Al2GaMg2 (space group Cmmm)
functional: r²SCAN
ωp: 8.82 eV
RMS Fermi velocity: 12.5 ×10⁵ m/s
product of resistivity and mean free path: 8.28 ×10⁻¹⁶ Ω m²
minimum plasma frequency: 8.22 eV
largest principal value of ωp: 9.31 eV
figure of merit ρλ along the optimal transport axis: 7.74 ×10⁻¹⁶ Ω m²

CaLaNi2Si4 (space group Amm2)
functional: r²SCAN
volume per atom: 17.4 Å3/atom

SrNbSbO6 (space group P-31c)
functional: r²SCAN shifted to the HSE06 gap
long-wavelength limit of the optical refractive index n∞: 1.92
high-frequency dielectric constant: 3.70
RI at 589 nm: 1.96
Δn (long-wavelength limit): 0.115
Δn at 589 nm: 0.127
Abbe number (νd): 31

As4Ni6P2Sr3 (space group Immm)
functional: r²SCAN
abs. cross section per particle volume (small sphere in water, 400–700 nm): 27 μm²/μm³
abs. cross section per particle volume (small sphere in water, 700–1350 nm): 8.1 μm²/μm³

Y2In5Ge (space group Pmmm)
functional: r²SCAN
absorptive part of the interband relative permittivity at 3 eV: 10
absorptive part of the interband relative permittivity at 5 eV: 6.7

Cu3K2RbSb2 (space group R-3m)
functional: r²SCAN+rVV10
volume per atom: 28.1 Å3/atom

RbIrWO6 (space group Imma)
functional: r²SCAN
DOS at the Fermi level (SOC included): 0.15 per eV per atom
atomization energy per atom with SOC: 5.27 eV atom⁻¹

TiSe2I2 (space group P-1)
functional: r²SCAN+rVV10
formation energy per atom: -0.80 eV atom⁻¹

AsBi2SeY4 (space group P2/m)
functional: r²SCAN+rVV10
DOS-weighted average of E − EF over occupied As 4s states: -11.28 eV
n(As 4p) per atom summed over filled states: 4.0
DOS-weighted average of E − EF over occupied As 4p states: -3.26 eV
n(Se 4p) per atom summed over filled states: 4.7
DOS-weighted average of E − EF over occupied Se 4p states: -4.93 eV

Ba2InSr (space group P4mm)
functional: r²SCAN
In quadrupolar coupling constant CQ (absolute value): 118 MHz
highest zero-field quadrupole resonance frequency of the In nuclei: 19.7 MHz

CmP3O9·3H2O (space group P-6)
functional: r²SCAN
volume per atom: 10.6 Å3/atom

Bi2HgSn2 (space group C2/m)
functional: r²SCAN+rVV10
ωp: 7.54 eV
RMS Fermi velocity: 11.2 ×10⁵ m/s
product of resistivity and mean free path: 10.3 ×10⁻¹⁶ Ω m²
minimum plasma frequency: 7.06 eV
largest principal value of ωp: 8.24 eV
figure of merit ρλ along the optimal transport axis: 9.05 ×10⁻¹⁶ Ω m²